Mg3Y3PtGa2 intermetallic (#157), neutral Y on the Mg site (YMg), supercell of 27 atoms / DFT (r2SCAN) / density of electronic states g(E) within roughly 0.4 eV on either side of the Fermi level 0.596 states/eV per atom